Computed values

HSE06 ΔSCF on r2SCAN+rVV10 geometries run on bare α-Al2O3(0001), surface Al atom (bonded to 3 O, and to Cl of the adsorbate; 0.5 Å above the adsorbate-free surface's top heavy atom) beside reacted SiH3Cl (split into SiH3 (on O) and Cl (on Al)), coverage 0.73 per nm² (remark: its lab check passed, but had no case like this; other products may be lower) finished: binding energy offset of the aluminum 2p3/2 photoemission peak from the substrate's own peak = -0.82 eV